First-principles data

crystal; space group; system; functional; remark; result
Sr5(PO4)3Br; P63/m; -; r²SCAN; -; static dielectric constant ε0 10
orthorhombic Ag2SnSe3; No. 44; Ag 3d level, reference: silver, in space group 225; r²SCAN; -; "binding energy below the Fermi energy 367.87 eV; core-level binding energy shift -0.43 eV; initial-state contribution to the core-level shift -1.17 eV; screening contribution to the core-level shift 0.74 eV"
rhombohedral Sc2Se3; No. 148; holes; r2SCAN+SOC; The undoped crystal's own electrons and holes change the coefficient by 10 μV/K or more up to 10¹⁸ per cm³ at 900 K, and the second set's often at heavier doping and lower temperature too. Those values hang on the gap, and on giving electrons and holes the same relaxation time. r2SCAN usually makes a gap too narrow. HSE06 gives these bands a gap of 1.68 eV; maximum PF/τ at room temperature with a Seebeck coefficient of at least 100 μV/K in magnitude 4.3 ×10¹⁰ W/(m K² s)
SrAgSeF; P4/nmm; electrons; HSE06+SOC; -; "Seebeck coefficient S at room temperature and doping concentration 1e+18 cm⁻³ -338 uV/K; Seebeck coefficient S at room temperature and doping concentration 1e+19 cm⁻³ -156 uV/K; Seebeck coefficient S at room temperature and doping concentration 1e+20 cm⁻³ -44 uV/K"
orthorhombic GdLu7O12; No. 24; -; r²SCAN; -; "root-mean-square displacement of Gd along one axis at 0 K 0.029 angstrom; root-mean-square displacement of Lu along one axis at 0 K 0.029 angstrom; root-mean-square displacement of O along one axis at 0 K 0.053 angstrom"
triclinic CaAg2ZnF8; No. 2; -; HSE; -; "optical dielectric constant 2.63; RI 1.62; birefringence Δn 0.202; electronic zero-frequency reflectivity R(0) 0.056; electronic polarizability 14.4 Å³ per formula unit"
β-WP2; -; CB electrons; r2SCAN+SOC; The undoped crystal's own electrons and holes change the coefficient by 10 μV/K or more up to 10²¹ per cm³ at 300 K, up to 10²¹ at 600 K and up to 10²¹ at 900 K, and the second set's often at heavier doping and lower temperature too. Those values, of which some even have their sign reversed, hang on the overlap, and on giving electrons and holes the same relaxation time. r2SCAN can close a real gap. HSE06 gives these bands no gap; "Seebeck coefficient S at T = 900 K and doping concentration 1e+18 cm⁻³ 0 uV/K; Seebeck coefficient S at T = 900 K and doping concentration 1e+19 cm⁻³ 0 uV/K; Seebeck coefficient S at T = 900 K and doping concentration 1e+20 cm⁻³ -1 uV/K; Seebeck coefficient S at T = 900 K and doping concentration 1e+21 cm⁻³ -7 uV/K"
Pd4Au3In; I4/mmm; -; PBEsol+SOC; -; "temperature coefficient of resistance (TCR) at room temperature 0.35 % per K; electrical resistivity at 77 K 1.1 μΩ-cm; 8 nm wire resistivity at room temperature along the best of three axes 34 μΩ-cm; current-weighted MFP at room temperature 43 nm; Drude relaxation time at room temperature 56 fs; electronic thermal conductivity LσT at room temperature (Wiedemann–Franz) 130 W/m-K"